DFT results

Cu2P, film, in (111) orientation,, slab thickness of about 12 Å by HLE17 → work function 5.66 eV
Ga2In2La3(010) surface in C2/m, thickness t = 4.1 Å by BEEF-vdW → work function 2.81 eV
Ga5Co2Ba(010) surface in Immm, thickness t = 13.7 Å by HSE06 hybrid DFT → work function 3.60 eV
VMoW2O8(100) surface in Cmm2, thickness t = 10.2 Å by DFT (PBEsol) (remark: doubtful) → work function 4.42 eV
AlTaTi, film, in (10-10) orientation,, approximately 8 Å thick, with In on the outermost Al sites by DFT (PBEsol) → work function 4.13 eV
Sc2InS in R-3m, (11-20) surface, 7.1 Å film by HSE06 hybrid DFT → work function 3.11 eV
CuGeP2(110) surface in I-42d, thickness t = 7.5 Å by BEEF-vdW → work function 5.26 eV
Ti2ScN2(010) surface in Immm, thickness t = 4.1 Å by DFT-LDA → work function 3.27 eV
Ga2Zn2Au5, film, in (001) orientation,, thickness: approx. 10 Å, indexing: ordered cell, substitution: Ag for outermost Au by DFT-LDA → work function 4.34 eV
HgNaRb2F6(100) surface in I4/m, thickness t = 6.1 Å by DFT (PBEsol) → work function 7.03 eV
ZnPd2V(110) surface in P4/mmm, thickness t = 3.9 Å by HSE03 → work function 4.47 eV
VRh2, (100) film, about 10 Å thick, with Pt for the outermost Rh by AM05 → work function 4.52 eV